DFT results

A thin (010)-oriented layer of MgNi5 (thickness of about 11 Å, with substitution of the outermost Ni by Au) was studied in DFT (LDA), where its work function equals 5.51 eV. An Ag-for-Nb substitution in A15 niobium stannide in Pm-3n, #223 (1-in-24 replacement) was studied in DFT-r2SCAN, where its density of states within about 0.4 eV of the Fermi level equals 0.893 states/eV per atom. Within DFT-HSE06, the (10-10) surface of Hf3PdNi2Al3 in P-62m (6.0 Å film) is found to have a work function of 4.07 eV. the CuIn3 (010) surface in P21/m, #11 (15.8 Å thick film) was studied in BEEF-vdW, where its calculated band gap equals 0.00 eV. Rb2GeClIBr2 in Immm, #71 was studied in rSCAN (remark: doubtful: it includes the strain energy of another functional's geometry), where its formation energy equals -1.45 eV per atom. Within DFT-PBEsol, ScTaCo2Bi2 in Pmn21, #31 is found to have a formation energy of -0.31 eV per atom. Within DFT-r2SCAN, Co4Ni3 in Immm, #71 is found to have a magnetic moment of 1.37 μB per atom. Within vdW-DF-cx, the (100) surface of Ba2AgSbO6 in I4/m (11.2 Å film) (remark: doubtful: it includes the strain energy of another functional's geometry) is found to have a surface energy of 1.17 J/m². the Ir3Ge (101) surface in I4/mcm, #140 (8.8 Å thick film) was studied in TM, where its work function equals 5.00 eV. Within r2SCAN+rVV10, the Pb2Ti3O8 (110) surface in C2/m, #12 (10.6 Å thick film) is found to have a surface energy of 0.76 J/m². Within DFT (LDA), the Mn3Co (0001) surface in P63/mmc, #194 (5.8 Å thick film) (remark: doubtful) is found to have a density of states within about 0.2 eV of the Fermi level of 1.641 states/eV per atom, a spin polarisation near the Fermi level of -6.96 % and a largest spin moment on one atom of 2.302 μB. the Ta2Mo (110) surface in I4/mmm, #139 (9.1 Å thick film) was studied in DFT-r2SCAN, where its density of states within about 0.2 eV of the Fermi level equals 0.785 states/eV per atom.